Simulation summary

trigonal Se₆SnTaTi in #156; rVV10; volume: 24.2 Å³ per atom
cubic Ru₂SiZr in #225, -2% uniaxial deformation along [001]; LC-ωPBE; calculated E_g^dir: 4.906 eV
trigonal Cd₆S₂Se₃Te in #157; r²SCAN; CBM effective mass: 0.11 m0
ZnGeN2 in R-3m; r²SCAN; harmonic mean of the directional hole effective masses: 0.626 m0
tetragonal AuCuY in #107; HSE12s; calculated bandgap: 0.00 eV
ScTiMn4 in F-43m; PBEsol+SOC (remark: doubtful); DOS within ~0.2 eV of E_F: 1.379 states/eV per atom; largest local magnetic moment (spin contribution): 1.327 μB; maximum magnitude of the site-projected orbital moment: 0.012 μB
trigonal HgIO₆Y in #149; MS1; volume: 14.0 Å³ per atom
tetragonal AgCu₂I₄ in #111, (001) plane strained biaxially by -2.4%; HSE06 (remark: doubtful: the k-mesh, or the interpolation on it, may be too coarse); DOS within ~0.2 eV of E_F: 0.663 states/eV per atom